compound  space group  system  theory  remark  result
3R-CuInO$_{2}$  -  substitutional Er on the In site, 1 in 7  r²SCAN  doubtful  substitutional energy -5.30 eV
LiAgCl$_{2}$  P$\bar{4}$m2  neutral Cl-site vacancy, 32-atom cell  HSE06  -  average outward displacement of the defect's nearest neighbors -0.110 Å; displacement d$_{max}$ of the most displaced host atom 0.654 Å
Zn$_{5}$S$_{4}$Te (100)  I$\bar{4}$  4.3 Å film  PBEsol+D3  -  valence band maximum below the vacuum level 5.52 eV
VMnFeCo  F-43m  neutral Co-on-V antisite, 32-atom cell  GGA-PBEsol  doubtful  mean density of states in a window of roughly ±0.4 eV centred on E$_{F}$ 0.725 states/eV per atom; DOS spin polarization near E$_{F}$ -15.51 %; total spin magnetic moment of the cell 42.31 μB; maximum site-projected spin moment 2.327 μB